{"compound": "InGa4As3P2", "space_group": "R3m, #160", "method": "LDA", "remark": "doubtful: it includes the strain energy of another functional's geometry", "formation energy [eV per atom]": -0.30}
{"compound": "GeBi2Sb2Se7", "space_group": "P-3m1, #164", "method": "LDA", "remark": "doubtful: it includes the strain energy of another functional's geometry", "formation energy [eV per atom]": -0.28}
{"compound": "NiGeO2", "space_group": "P4/nmm, #129", "method": "HSE06", "remark": "doubtful: it includes the strain energy of another functional's geometry", "formation energy [eV per atom]": -0.99}
{"compound": "Nb3Cr2", "space_group": "P4/mmm, #123", "method": "mBEEF", "formation energy [eV per atom]": 0.15}
{"compound": "CaPtSi3", "space_group": "Cmmm", "method": "r2SCAN", "formation energy [eV per atom]": -0.63}
{"compound": "Hf3ScSb2", "space_group": "P-4m2, #115", "method": "PBEsol", "formation energy [eV per atom]": -0.48}
{"compound": "Ca5In4Sn", "space_group": "P4/mmm, #123", "method": "r2SCAN+SOC", "remark": "doubtful: it includes the strain energy of another functional's geometry", "formation energy [eV per atom]": -0.59}
{"compound": "Y3InN", "space_group": "Pm-3m, #221", "method": "SevenNet-l3i5 (machine-learned potential)", "formation energy [eV per atom]": -1.04}
{"compound": "SrPdCuZn", "space_group": "R3m, #160", "method": "PET-OMat-S (machine-learned potential)", "formation energy [eV per atom]": -0.40}
{"compound": "NbW2Mo4", "space_group": "I4mm, #107", "method": "MS-PBEl", "remark": "doubtful: it includes the strain energy of another functional's geometry", "formation energy [eV per atom]": -0.05}
{"compound": "CaVMnP2", "space_group": "I-4m2, #119", "method": "RPA@PBEsol", "remark": "doubtful: it includes the strain energy of another functional's geometry", "formation energy [eV per atom]": -0.80}
{"compound": "Ti2Al3InN6", "space_group": "P1, #1", "method": "PET-OMAD-S (machine-learned potential)", "formation energy [eV per atom]": -1.11}
{"compound": "CaBeSbH", "space_group": "P3m1, #156", "method": "RPA@r2SCAN", "formation energy [eV per atom]": -0.65}
{"compound": "Pb3S2Br2", "space_group": "C2/m, #12", "method": "r2SCAN", "formation energy [eV per atom]": -0.89}
{"compound": "Dy2CuO4", "space_group": "I4/mmm, #139", "method": "PBEsol", "formation energy [eV per atom]": -2.71}
{"compound": "NaAuSe2", "space_group": "C2/m, #12", "method": "LDA", "remark": "doubtful: it includes the strain energy of another functional's geometry", "formation energy [eV per atom]": -0.46}
{"compound": "KCaSbCl6", "space_group": "P312, #149", "method": "PBEsol", "formation energy [eV per atom]": -1.70}
{"compound": "V7Si", "space_group": "I4/mmm, #139", "method": "MACE-MPA-0 (machine-learned potential)", "formation energy [eV per atom]": -0.19}
{"compound": "V2Ni2Au", "space_group": "P4/mbm", "method": "HSE06", "remark": "doubtful: it includes the strain energy of another functional's geometry", "formation energy [eV per atom]": 0.01}
{"compound": "C3H6CrN2O6", "space_group": "P21/m", "method": "MS1", "remark": "doubtful: it includes the strain energy of another functional's geometry", "formation energy [eV per atom]": -0.45}
{"compound": "CuGa2S4", "space_group": "P-3m1, #164", "method": "LDA", "remark": "doubtful: it includes the strain energy of another functional's geometry", "formation energy [eV per atom]": -0.62}
{"compound": "Na2MgHgF6", "space_group": "R3, #146", "system": "R3 configuration, 46% heteroatomic pairs", "method": "HSE06", "formation energy [eV per atom]": -2.68}
{"compound": "MgZnO2", "space_group": "I41/amd, #141", "method": "SevenNet-l3i5 (machine-learned potential)", "formation energy [eV per atom]": -2.00}
{"compound": "Mn2IrCo2PtAl2", "space_group": "P-4m2, #115", "method": "PBEsol", "formation energy [eV per atom]": -0.48}
{"compound": "Cs2PdTe2", "space_group": "Immm", "method": "LDA", "remark": "doubtful: it includes the strain energy of another functional's geometry", "formation energy [eV per atom]": -0.85}
{"compound": "Sn3SeTe5", "space_group": "P3m1, #156", "method": "mBEEF", "remark": "doubtful: it includes the strain energy of another functional's geometry", "formation energy [eV per atom]": -0.08}
{"compound": "VSnO2", "space_group": "R-3m", "method": "RPA@r2SCAN", "remark": "doubtful: it includes the strain energy of another functional's geometry", "formation energy [eV per atom]": -1.78}
{"compound": "Ta2W3C2N3", "space_group": "P3m1", "method": "LDA", "remark": "doubtful: it includes the strain energy of another functional's geometry", "formation energy [eV per atom]": -0.76}
{"compound": "Cs2LiMnCl6", "space_group": "Fm-3m, #225", "method": "TPSS", "formation energy [eV per atom]": -1.61}
{"compound": "AgZnTe2", "space_group": "Aem2", "method": "PBEsol", "formation energy [eV per atom]": -0.12}
{"compound": "HgCl2", "space_group": "Fm-3m", "method": "rVV10", "remark": "doubtful: it includes the strain energy of another functional's geometry", "formation energy [eV per atom]": -0.52, "lab value": "HgCl2 (Pnma): formation enthalpy -53.4 kcal/mol (291 K)"}
{"compound": "NbMo3S2Se6", "space_group": "P3m1, #156", "method": "rev-vdW-DF2", "formation energy [eV per atom]": -0.80}